First-principles data

We ran r²SCAN+D3(BJ) on ZrW2MoSe3S5 (Pm) and found that its calculated band gap is 0.00 eV.
When Mn10B4GaGe (I422) is calculated with LDA (remark: doubtful: it includes the strain energy of another functional's geometry), the energy of formation is -0.19 eV per atom.
When Pb6S5Te (C2/m) is calculated with r2SCAN (remark: doubtful), the mean electron mass is 0.17 electron masses.
We ran r2SCAN on a neutral P monovacancy (V_P) (next to 1 As and 3 Ga) in Ga3P2As (C2/m) (36-atom host supercell) and found that its mean outward shift of the defect site's first shell of neighbours is -0.159 Å and its largest shift of a host atom is 0.498 Å.